Computed values

At the DFT (PBEsol) level, the (010) surface of HfTiNbN3 [Imm2] (8.7 Å film) shows an average nearest-neighbor distance of 2.125 Å, a film thickness measured between the outermost atomic centers of 6.833 Å and a minimum interatomic distance of 2.081 Å.
According to PBE+D3(BJ), an isolated sheet of 1T-HfS2 (number of layers: 2) has an average nearest-neighbor distance of 2.543 Å, a thickness between the outermost atoms of 8.704 Å and an average interlayer spacing of 5.790 Å.
According to DFT (r2SCAN), the (0001) surface of Ag2In3 [P-3m1] (5.8 Å film) has an average nearest-neighbor distance of 2.882 Å, a film thickness measured between the outermost atomic centers of 3.977 Å and a minimum interatomic distance of 2.862 Å.
At the rev-vdW-DF2 level, an isolated sheet of B2CTe [P3m1] (1 monolayer) (remark: doubtful: differences from other cells or methods may come from unequal k-meshes, smearings or other settings) shows an average nearest-neighbor distance of 1.804 Å, a thickness between the outermost atoms of 3.119 Å and an a-axis length of 3.077 Å.